Q: What does r²SCAN+U give for Li4Fe2WTeO12 in #1?
A: The energy above the ground-state hull is 105 meV atom⁻¹ and the density is 5.48 g/cm3.

Q: What does r²SCAN+rVV10 give for LiUSb2S6 in #14?
A: The average atomic basin volume of lithium from Bader analysis is 3.7 Å3, the average atomic basin volume of uranium from Bader analysis is 18.4 Å3, the average atomic basin volume of antimony from Bader analysis is 22.3 Å3 and the average atomic basin volume of sulfur from Bader analysis is 29.0 Å3.